Formula, Space group, Theory, Remark, Energy relative to the composition-weighted average of Sr3CaO4 and Sr3CaS4 in their Pm-3m forms [meV per atom]
Sr3CaS2O2, P4/mmm, MACE-MPA-0 (machine-learned potential), doubtful: the cell and its end members may not have kept one structure, 239.2